- In$_2$Ga$_3$Al$_2$P$_7$ (#160): SCAN+rVV10 (remark: doubtful: it includes the strain energy of another functional's geometry) ΔE$_f$ -0.46 eV/atom